r2SCAN+U gives CrSbPoO6 (#163) a per-atom electron population of the occupied Po(6p) states of 1.6, a centroid of the occupied Po 6p PDOS (E_VBM = 0) of -5.33 eV, a per-atom electron population of the occupied O(2p) states of 5.0 and a centroid of the occupied O 2p PDOS (E_VBM = 0) of -3.28 eV.